DFT results

ZnEt2 adsorbed on bare WC(0001), ending in W, coverage 1.14 per nm², intact / rev-vdW-DF2 (remark: at best metastable, as a reacted form is lower in r2SCAN+rVV10) / shortest bond from adsorbate Zn to surface W: 2.60 Å